Q: What does DFT (r2SCAN) give for dissolved Ir in elemental silver (Ag) in No. 225 (remark: this method missed its lab check on differences between solutes)?
A: The equilibrium activation energy for diffusion by the vacancy mechanism, relative to its most stable site is 2.29 eV.

Q: What does optB86b-vdW on r²SCAN geometries give for dissolved Rh in Al in Fm-3m (remark: the same calculation in r2SCAN missed its lab check on differences between solutes)?
A: The equilibrium activation energy for diffusion by the vacancy mechanism, relative to its most stable site is 1.87 eV.

Q: What does DFT (r2SCAN) give for dissolved Ru in titanium (Ti) in No. 194 (remark: this method missed its lab check on differences between solutes; this route is in doubt)?
A: The equilibrium activation energy for diffusion by the vacancy mechanism, relative to its most stable site is 2.80 eV.

Task: estimate the optB86b-vdW on r²SCAN geometries result for dissolved K in metallic rhodium (Rh) in No. 225 (remark: the same calculation in r2SCAN missed its lab check on differences between solutes).
Answer: equilibrium activation energy for diffusion by the vacancy mechanism, relative to its most stable site 3.10 eV

Q: What does PBEsol on r²SCAN geometries give for dissolved Ag in hafnium metal (Hf) in No. 194 (remark: the same calculation in r2SCAN missed its lab check on differences between solutes)?
A: The equilibrium activation energy for diffusion by the vacancy mechanism, relative to its most stable site is 3.13 eV.

Q: What does PBEsol on r²SCAN geometries give for dissolved Os in copper (Cu) in No. 225 (remark: the same calculation in r2SCAN missed its lab check on differences between solutes)?
A: The equilibrium activation energy for diffusion by the vacancy mechanism, relative to its most stable site is 2.79 eV.

Q: What does optB86b-vdW on r²SCAN geometries give for dissolved Rh in niobium metal (Nb) in No. 229 (remark: the same calculation in r2SCAN missed its lab check on differences between solutes)?
A: The equilibrium activation energy for diffusion by the vacancy mechanism, relative to its most stable site is 4.13 eV.

Q: What does optB86b-vdW on r²SCAN geometries give for dissolved Pd in wolfram (W) in No. 223 (remark: the same calculation in r2SCAN missed its lab check on differences between solutes)?
A: The equilibrium activation energy for diffusion by the vacancy mechanism, relative to its most stable site is 6.43 eV.

Task: estimate the PBEsol on r²SCAN geometries result for dissolved K in zirconium (Zr) in No. 194 (remark: the same calculation in r2SCAN missed its lab check on differences between solutes).
Answer: equilibrium activation energy for diffusion by the vacancy mechanism, relative to its most stable site 2.52 eV